Simulation summary

- monoclinic BaAgBiTe<sub>3</sub> [P2<sub>1</sub>/m]: HLE16 (remark: doubtful) hole mass (harmonic mean over directions) 1.074 m_e
- monoclinic Cs<sub>2</sub>GeBr<sub>3</sub>Cl<sub>2</sub>I [Cm]: DFT-r2SCAN hole mass (harmonic mean over directions) 0.940 m_e, shear modulus (Hill average) 6.17 GPa, Young's modulus (Hill average) 15.60 GPa, energy of mixing from Cs2GeCl5I and Cs2GeBr5I in the I4mm structure 3.215 meV/atom, Poisson's ratio (Hill average) 0.264, longitudinal speed of sound in a polycrystal 2.194 km/s
- monoclinic AgInSTe [Cc]: MS1 hole mass (harmonic mean over directions) 0.195 m_e
- tetragonal CaMgAgInSe<sub>4</sub> [I-4]: N12 hole mass (harmonic mean over directions) 0.660 m_e, shear modulus (Hill average) 10.52 GPa, Young's modulus (Hill average) 29.16 GPa, highest zone-centre vibration of the computed cell 266.1 cm⁻¹, energy of mixing from Mg2AgInSe4 and Ca2AgInSe4 in the I-42m structure -1.567 meV/atom, Poisson's ratio (Hill average) 0.386
- SnZnSe2 [P63mc]: r²SCAN+D3(BJ) hole mass (harmonic mean over directions) 0.406 m_e
- orthorhombic Cs<sub>2</sub>YbBrCl<sub>3</sub> [Immm]: DFT-HSE06 (remark: doubtful) hole mass (harmonic mean over directions) 7.612 m_e
- monoclinic SiGe<sub>5</sub>O<sub>12</sub> [Cm]: DFT-r2SCAN (remark: doubtful) hole mass (harmonic mean over directions) 3.949 m_e
- trigonal ThPbBr<sub>6</sub> [P-31c]: MS1 hole mass (harmonic mean over directions) 0.673 m_e
- orthorhombic Sc<sub>4</sub>Te<sub>3</sub>SeCl<sub>4</sub> [Fmm2]: DFT (LDA) (remark: doubtful) hole mass (harmonic mean over directions) 0.333 m_e
- monoclinic ZnGePAs [Cc]: DFT-PBEsol hole mass (harmonic mean over directions) 0.132 m_e, shear modulus (Hill average) 45.51 GPa, Young's modulus (Hill average) 113.7 GPa, Poisson's ratio (Hill average) 0.249, longitudinal speed of sound in a polycrystal 5.312 km/s
- rhombohedral RbScTe<sub>2</sub> [R-3m]: DFT (LDA) hole mass (harmonic mean over directions) 0.277 m_e
- Rb3LuSc2Po6 [C2/m]: LDA (VWN) hole mass (harmonic mean over directions) 0.188 m_e
- trigonal BaCa<sub>2</sub>MgSn<sub>2</sub>O<sub>8</sub> [P-3]: DFT-PBEsol hole mass (harmonic mean over directions) 2.007 m_e, highest zone-centre vibration of the computed cell 745.6 cm⁻¹
- rhombohedral Sc<sub>5</sub>AgSeS<sub>7</sub> [R3m]: DFT-r2SCAN hole mass (harmonic mean over directions) 0.893 m_e, energy of mixing from Sc5AgS8 and Sc5AgSe8 in the F-43m structure 1.719 meV/atom
- monoclinic Zn<sub>3</sub>Cd<sub>3</sub>S<sub>2</sub>SeTe<sub>3</sub> [Cm]: DFT-r2SCAN hole mass (harmonic mean over directions) 0.269 m_e, energy of mixing from Cd6S2SeTe3 and Zn6S2SeTe3 in the Cm structure 2.734 meV/atom
- Hf2ZrTiSe8 [C2/m]: r²SCAN+D3(BJ) hole mass (harmonic mean over directions) 0.234 m_e